First-principles data

* Zn<sub>2</sub>NaGe<sub>2</sub> (I4/mmm, No. 139), uniaxial strain ε = +2% along [001]: r²SCAN min. optical phonon freq. at Γ (imag. as negative) 59.72 1/cm
* In5GaAs6 (P-4m2): MACE-MPA-0 (machine-learned potential) min. optical phonon freq. at Γ (imag. as negative) 39.32 1/cm
* NiAs-type ScTe, (0001) biaxial strain, ε = +3%: PBE min. optical phonon freq. at Γ (imag. as negative) 116.0 1/cm
* hexagonal LiO, +1.6% uniaxial deformation along [11-20], cell otherwise fixed: PBE min. optical phonon freq. at Γ (imag. as negative) 124.8 1/cm, mean clamped-ion dielectric constant 3.151, n<sub>∞</sub> (orientational average) 1.775